When RhCu₅ [R32, no. 155] is calculated with HSE06, the density of states within about 0.2 eV of the Fermi level is 0.296 states/eV per atom.

When MoPt₃ [Pmmn, no. 59] (biaxial ε_∥ = +1.6%, (100) plane) is calculated with r2SCAN+SOC, the volume is 15.5 Å³ per atom.

We ran PBEsol on Sc₂HfCu [P4/mmm, no. 123] (-0.5% uniaxial strain parallel to [001]) and found that its density of states within about 0.2 eV of the Fermi level is 1.026 states/eV per atom, its mean Fermi velocity is 2.779 10⁵ m/s, its energy relative to the unstrained cell is 0.191 meV/atom and its uniaxial stress, positive in tension is -0.397 GPa.

When GeHfO4 [P21/c] is calculated with HSE06, the calculated band gap is 4.45 eV.